DFT results

We ran DFT-HSE06 on V₂BiSmO₈ in I4̄m2 (remark: 4f levels left out) and found that its calculated lowest direct bandgap is 4.53 eV.